Computed values

compound, case, functional, remark, result
Rh(CH₂CHCH₂)₃ adsorbed on NH-precovered Rh(211) with 7.9 NH per nm², 1.78 nm² cell, rev-vdW-DF2, this method missed its lab check on clean surfaces; an adsorbed state may be short-lived, chemisorption or physisorption energy (negative if bound) -1.71 eV
Si(CH3)3Cl(ads) on clean Cu(110), "coverage 0.93 per nm², intact", rev-vdW-DF2, the same calculation in r2SCAN+rVV10 missed its lab check, "E_slab+ads − E_slab − E_ads,free -0.57 eV"
"AsH3 adsorbed on hydroxylated bixbyite Y2O3(111), with 3.1 bridging OH per nm²", "coverage 0.52 per nm², intact", r2SCAN+rVV10, not checked against measurements, "E_slab+ads − E_slab − E_ads,free -0.46 eV"
"CoCp2 adsorbed on Ge(100)-(2×1), with one OH and one H on each dimer, and every OH on the same side of the row", "coverage 0.78 per nm², intact", rev-vdW-DF2//r2SCAN+rVV10, "not checked against measurements; the gap nearly closes, so it's sensitive to the cell and method", "E_slab+ads − E_slab − E_ads,free -0.70 eV"
SiH4 adsorbed on Si-terminated IrSi(011) (axes b < a < c) precovered with 4.4 PF3 per nm², 1.57 nm² cell, rev-vdW-DF2, this method missed its lab check on clean surfaces, chemisorption or physisorption energy (negative if bound) -0.24 eV
Ru(C2H5)Cp(CO)2 adsorbed on Ru(10-15) precovered with 8.9 CO per nm², 1.69 nm² cell, RPBE//rev-vdW-DF2, the same calculation in rev-vdW-DF2 missed its lab check on clean surfaces, chemisorption or physisorption energy (negative if bound) 2.02 eV
AlI₃* on Al-terminated Al₃Ta(110) precovered by N(CH₃)₂* at 3.6 nm⁻², 1.4 nm² cell, optB88-vdW//rev-vdW-DF2, "the same calculation in rev-vdW-DF2 missed its lab check on clean surfaces; the layer rearranges into a higher form than its reference, and a lower one may exist; it may split as it lands", chemisorption or physisorption energy (negative if bound) -1.54 eV; adsorption energy penalty vs. the clean surface (positive = weaker binding) 1.06 eV
c-[CH₂CH₂CH₂CH₂CH₂] adsorbed on Ni₂Al₃(101̄1) with Al termination, -, optB88-vdW//rev-vdW-DF2, the same calculation in rev-vdW-DF2 missed its lab check, chemisorption or physisorption energy (negative if bound) -0.50 eV; formation energy relative to CH₄(g) and H₂(g) 2.98 eV
cyclo[C(CCH2)CHCHCHCH] adsorbed on Ru/Si-terminated CsCl-type RuSi(110) precovered with 14.4 Si per nm², 0.97 nm² cell, r2SCAN+rVV10//rev-vdW-DF2, the same calculation in rev-vdW-DF2 missed its lab check on clean surfaces, chemisorption or physisorption energy (negative if bound) -2.69 eV; adsorption energy penalty vs. the clean surface (positive = weaker binding) 0.20 eV
H2 adsorbed on Co/Si-terminated CoSi(100) precovered with 17.9 H per nm², 1.17 nm² cell, rev-vdW-DF2, this method missed its lab check on clean surfaces, chemisorption or physisorption energy (negative if bound) -0.07 eV
B-precovered Mo(321) (16.2 B per nm²) with adsorbed MoO₂Br₂, 1.11 nm² cell, RPBE//rev-vdW-DF2, the same calculation in rev-vdW-DF2 missed its lab check on clean surfaces; it may split as it lands; the search may have missed a lower arrangement of the layer, chemisorption or physisorption energy (negative if bound) -1.92 eV
SiH3CH3 adsorbed on Si-terminated NiSi2(111) precovered with 1.7 PF3 per nm², 1.15 nm² cell, rev-vdW-DF2, this method missed its lab check on clean surfaces, chemisorption or physisorption energy (negative if bound) -0.33 eV; adsorption energy penalty vs. the clean surface (positive = weaker binding) -0.05 eV